DFT results

Crystal	System	Theory	Remark	⁷¹Ga quadrupole coupling C_Q (eQV_zz/h) [MHz]	Electric field gradient asymmetry parameter
low-density a-InGaZnO₄ (ρ = 5.53 g/cm³)	Ga atom (neighbours O at 1.83, 1.83 and 1.86 Å; H at 1.67 Å; nearest metal In at 3.03 Å; 1.67 Å from the defect) at an O vacancy holding two H (charge +2; as one H on metal and a hydroxyl; the missing O was bonded to 2 In, 1 Ga and 1 Zn; nearest metals Ga at 1.7 Å, Zn at 2.0 Å, In at 2.6 Å, In at 2.9 Å and Ga at 3.1 Å)	r2SCAN	such values missed their lab check; a learned potential made the glass	-15.5	0.62
amorphous 1:2:1 indium-gallium-zinc oxide	Ga atom (bonded to 4 O; 3.91 Å from the defect) at an O vacancy holding one H (charge -1; as H on metal; the missing O was bonded to 1 In and 2 Ga; nearest metals In at 1.6 Å, Ga at 1.7 Å, Ga at 2.0 Å, Zn at 3.4 Å and In at 3.8 Å)	r2SCAN	such values missed their lab check; a learned potential made the glass; metals trap two of the electrons, and in HSE06 such forms are almost never as stable as charge +1	16.4	0.38